First-principles data

DFT-HSE06 predicts that Cd$_3$Hg$_2$Se$_2$Te$_3$ (Cm) has an average bond length from Cd to its 4 closest atoms of 2.788 Å. DFT-HSE06 gives Ag$_2$CdHg$_3$Al$_2$S$_8$ (C2) an average bond length from Cd to its 4 closest atoms of 2.511 Å and an average bond length from Hg to its 4 closest atoms of 2.597 Å. DFT-PBEsol predicts that NaAgZnCdIn$_2$S$_6$ (Pm) has an average bond length from Cd to its 4 closest atoms of 2.519 Å and an average bond length from Zn to its 4 closest atoms of 2.348 Å. DFT-HSE06 predicts that MgCdSSe (Cm) has an average bond length from Cd to its 4 closest atoms of 2.600 Å. DFT-r2SCAN gives ordered Hg$_{0.75}$Cd$_{0.25}$Te (Pc) an average bond length from Cd to its 4 closest atoms of 2.843 Å. DFT-r2SCAN predicts that Cu$_4$ZnCdSi$_2$S$_4$Se$_4$ (P1) has an average bond length from Cd to its 4 closest atoms of 2.580 Å. DFT-HSE06 gives Mg$_4$Mn$_3$CdS$_4$Te$_4$ (Cm) an average bond length from Cd to its 4 closest atoms of 2.706 Å and an average bond length from Mn to its 4 closest atoms of 2.632 Å. DFT-HSE06 gives ZnCd$_3$Ge$_4$N$_8$ (P1) an average bond length from Cd to its 4 closest atoms of 2.251 Å. DFT-r2SCAN gives CdHg4S2Se3 (Cm) an average bond length from Cd to its 4 closest atoms of 2.588 Å and an average bond length from Hg to its 4 closest atoms of 2.645 Å. DFT-PBEsol predicts that ZnCdHg2S3Se (Pm) has an average bond length from Cd to its 4 closest atoms of 2.527 Å and an average bond length from Zn to its 4 closest atoms of 2.378 Å. DFT-PBEsol gives AgZnCdGaTe$_4$ (Pm) an average bond length from Cd to its 4 closest atoms of 2.810 Å and an average bond length from Zn to its 4 closest atoms of 2.653 Å. DFT-HSE06 gives ZnCdAc$_4$O$_8$ (Cmmm) an average bond length from Cd to its 4 closest atoms of 2.132 Å.